crystal & system & theory & remark & result \\
\hline
Si(111) with one H on each top Si atom & etch step (*Si)SiH2Cl + HF(g) → *SiH + SiH2ClF(g) (HF breaking the last Si-Si back bond), surface area of 1.15 nm² per cell & transition-state theory on r2SCAN+rVV10 & this method missed its lab check on barriers & log10 r (r in s⁻¹ per free site) from the gas phase at 1 Torr, 25 °C -17.1; log10 r (r in s⁻¹ per free site) from the gas phase at 1 Torr, 250 °C -8.7; log10 r (r in s⁻¹ per free site) from the gas phase at 1 Torr, 600 °C -4.1; log10(k/s⁻¹) from the adsorbed state at 25 °C -11.7; log10(k/s⁻¹) from the adsorbed state at 250 °C -1.8 \\
F-terminated α-quartz SiO$_{2}$(0001) (9.7 F/nm²) & etch step (*O)SiF3 + HCl(g) → *OH + SiClF3(g) (HCl breaking the last Si-O back bond; once the site has reacted with 1 HF), simulation cell of 1.44 nm² & transition-state theory on r2SCAN+rVV10 & this method missed its lab check on barriers; a higher saddle may lie on the way & log₁₀ of the barrier-crossing rate (s⁻¹ per free site) from the gas phase at 25 °C and 1 Torr -20.6; log₁₀ of the barrier-crossing rate (s⁻¹ per free site) from the gas phase at 250 °C and 1 Torr -11.0; log₁₀ of the barrier-crossing rate (s⁻¹ per free site) from the gas phase at 600 °C and 1 Torr -5.8; log10(k/s⁻¹) for barrier crossing from the adsorbed state at 25 °C -15.0; log10(k/s⁻¹) for barrier crossing from the adsorbed state at 250 °C -4.2 \\